{"compound": "Ti₃WN₆", "space_group": "Cmc2₁, no. 36", "system": "temperature: 300, grain: 20, mass of: Ti, mass: 91.2", "method": "Boltzmann equation in r2SCAN, with Ti's mass set to 91.2", "orientationally averaged lattice thermal conductivity κ_lat with boundary scattering in 20 nm grains and the mass of one element changed (r²SCAN-BTE, T = 300 K) [W m⁻¹ K⁻¹]": 2.71}
{"compound": "Zn₃MoN₄", "space_group": "Pmn2₁, no. 31", "system": "temperature: 300, grain: 20, mass of: Mo, mass: 183.8", "method": "Boltzmann equation in r2SCAN, with Mo's mass set to 183.8", "orientationally averaged lattice thermal conductivity κ_lat with boundary scattering in 20 nm grains and the mass of one element changed (r²SCAN-BTE, T = 300 K) [W m⁻¹ K⁻¹]": 6.32}